DFT results

monoclinic Cu2ZnSiSSe3 (No. 8) by DFT (PBEsol) => volume per atom 19.9 Å³ per atom
tetragonal ordered MgAuAl0.5Ga0.5 (No. 115) by PET-OMAD-S (machine-learned potential) => volume per atom 19.7 Å³ per atom
tetragonal HfZrCN (No. 109) by DFT (PBEsol) => volume per atom 12.0 Å³ per atom
trigonal Cd2MgSSe2 (No. 156) by DFT (PBEsol) => volume per atom 26.2 Å³ per atom
tetragonal W3Si4 (No. 139) by PET-OMat-S (machine-learned potential) => volume per atom 14.0 Å³ per atom
HfTi2V6Mn3 (Immm), -3.6% biaxial strain in the (001) plane by HISS => volume per atom 12.8 Å³ per atom
trigonal ordered Hg0.125Zn0.875Se (No. 156) by r2SCAN meta-GGA => volume per atom 23.5 Å³ per atom
In2Al3As3P2 (Imm2), at 4 GPa by CHGNet 0.3.0 (machine-learned potential) => volume per atom 23.0 Å³ per atom
Mg5TeSe4 (Immm) by MACE-MPA-0 (machine-learned potential) => volume per atom 22.0 Å³ per atom
tetragonal TaTi2Ru3 (No. 123) by DFT (PBEsol) => volume per atom 14.6 Å³ per atom
tetragonal Ir4Ga3Zn (No. 123) by r2SCAN meta-GGA => volume per atom 13.7 Å³ per atom
L21 FeCo2Ge by MS0 => volume per atom 11.5 Å³ per atom